{"compound": "gaseous tin tetrachloride (SnCl4)", "system": "Cl atom (bonded to Sn; one of 4 alike), isolated molecule", "method": "r²SCAN+rVV10", "chlorine–tin bond length [Å]": 2.30}
{"compound": "bare NiSi(010), in the setting Pnma, whose b is the shortest axis", "system": "Cl atom (bonded to Sn, and to Si of the surface; one of 2 alike) of intact adsorbed SnCl4, coverage 0.89 per nm²", "method": "r²SCAN+rVV10", "remark": "the thin slab distorts; the surface is metastable, as it has a lower form; partly dissociated, with a bond stretched by over 18%; at best metastable, as a reacted form is lower", "chlorine–tin bond length [Å]": 2.80, "r(Cl_ads–Si_surf) [Å]": 2.20, "height z (z = 0 at the top heavy atom of the adsorbate-free surface) [Å]": 2.1}